Computed values

Within DFT (r2SCAN), a neutral missing Bi atom in Ca$_{4}$Bi$_{2}$O$_{9}$ in P$\bar{3}$c1 (Bi-rich) is found to have a ΔE$_{f}$ without atomic relaxation of 11.26 eV and a change in total magnetization of 1 μB.
A neutral missing Ti atom in Heusler Fe$_{2}$TiSn in Fm$\bar{3}$m (Ti-rich) was studied in DFT (r2SCAN) (remark: ends as Fe on Ti's site beside a vacancy of Fe), where its ΔE$_{f}$ without atomic relaxation equals 2.14 eV and its change in total magnetization equals 0.1 μB.
A neutral missing Ag atom in AgZnCr$_{4}$Se$_{8}$ in F$\bar{4}$3m (Ag-rich) was studied in DFT (r2SCAN), where its ΔE$_{f}$ without atomic relaxation equals 1.05 eV and its change in total magnetization equals -1 μB.
A neutral missing P atom in Mg$_{2}$SnSiP$_{4}$ in I$\bar{4}$ (P-rich) was studied in DFT (r2SCAN), where its ΔE$_{f}$ without atomic relaxation equals 3.00 eV and its change in total magnetization equals 1 μB.
A neutral missing Nd atom in RbNdP$_{4}$O$_{12}$ in C2/c (Nd-rich) was studied in DFT (r2SCAN), where its ΔE$_{f}$ without atomic relaxation equals 18.97 eV and its change in net magnetisation with 4f moments omitted equals 1 μB.
A neutral missing Sn atom in BaIr$_{4}$Sn$_{6}$ in I$\bar{4}$2m (site 4c at 0 0.5 0, Sn-rich) was studied in DFT (r2SCAN), where its ΔE$_{f}$ without atomic relaxation equals 2.30 eV and its change in total magnetization equals 0.0 μB.
Within DFT (r2SCAN), a neutral missing Zr atom in ferroelectric orthorhombic ZrO$_{2}$ (Zr-rich) is found to have a ΔE$_{f}$ without atomic relaxation of 18.58 eV and a change in total magnetization of 2 μB.
Within r²SCAN+rVV10, a neutral missing S atom in CdInPS in R3m (S-rich) is found to have a ΔE$_{f}$ without atomic relaxation of 3.70 eV and a change in total magnetization of 0.0 μB.